Calculations on the initial uptake of HfCl4 after the inhibitor butanethiol (100 Pa; a layer with a one-molecule gap in each cell wherever it stays) on Mo native oxide (a-MoO<sub>3</sub> model, OH density 4.1 nm⁻²) versus a-SiO<sub>2</sub> (OH density 4.1 nm⁻²) (precursor partial pressure 10 Pa) with transition-state theory on rev-vdW-DF2//r²SCAN+rVV10 (no better than guessing on published processes) (remark: this method missed its lab check on sticking probabilities; first steps on ideal surfaces, not a film's selectivity; one patch of a glass that a learned potential made; the slab has a lower form; this approach missed its lab check on selectivity) yield an orders of magnitude in uptake-rate ratio, oxidized Mo over SiO<sub>2</sub>, at 150 °C of -0.1, an orders of magnitude in uptake-rate ratio, oxidized Mo over SiO<sub>2</sub>, at 250 °C of 0.0 and an orders of magnitude in uptake-rate ratio, oxidized Mo over SiO<sub>2</sub>, at 350 °C of 0.2.